Simulation summary

Compound & Symmetry & Case & Theory & Result \\
\hline
α-aluminum(III) oxide & R-3c, no. 167 & Fe$_{i}$, spin-3/2 center with charge +1 and approximate inversion symmetry (C$_i$) & HSE06 & total spin population on the Al atoms -0.03 electrons; total spin population on the Fe atoms 2.78 electrons; total spin population on the O atoms 0.25 electrons \\
wurtzite AlN & P63mc & O on N's site next to a vacancy of Al, charge 0, spin 1, about Cs symmetry & HSE06 & total spin population on the Al atoms 0.01 electrons; total spin population on the N atoms 1.99 electrons; total spin population on the O atoms 0.00 electrons \\